First-principles data

NiPd [P63/mmc, No. 194] by EAM (force field) => polycrystalline shear modulus in the Voigt-Reuss-Hill approximation 43.07 GPa, polycrystalline Young's modulus (Hill) 117.6 GPa, single-crystal elastic constant C11 224.6 GPa, single-crystal elastic constant C12 136.7 GPa, single-crystal elastic constant C13 97.78 GPa, single-crystal elastic constant C33 206.2 GPa
GeTiO3 [Pm-3m, No. 221], under an applied pressure of 3 GPa by DFT-PBE => cell volume per atom 11.5 A^3/atom
ZrPtSi2 [Pmn21, No. 31], -1.2% (001) biaxial strain by MACE-MPA-0 (machine-learned potential) => strain energy 3.505 meV per atom, ⟨σ∥⟩ (tension positive) -3.005 GPa
Ca2Mn2N [P4/mmm], -1% biaxial strain in the (001) plane by DFT-PBE => lattice parameter along the a axis 5.010 angstrom, length of lattice vector c 3.757 angstrom, mass per unit volume 3.594 g cm⁻³, average nearest-neighbor distance ⟨dNN⟩ 2.379 angstrom, shortest Mn–neighbor distance in the first coordination shell 1.878 angstrom, d_max from Mn to its first coordination shell 3.131 angstrom
Pt4GeSi3 [P21/m] by DFT-PBEsol => E_form -0.68 eV per atom
BaSrHf2O6 [P4/mmm, No. 123], [110], [001] shear strain component = +1.5% by DFT-PBE => strain energy 0.853 meV per atom, stress in shear 1.279 GPa
MgZn2O3 [Cm, No. 8], (100) biaxial strain, ε∥ = +3.6%, ε⊥ = 0 by DFT-PBEsol => electron band mass 0.20 m₀
pyrochlore lanthanum dititanate [Fd-3m, No. 227], +1% (001) biaxial strain by DFT-r2SCAN (remark: without LO-TO splitting) => highest optical phonon frequency at Γ 714 1/cm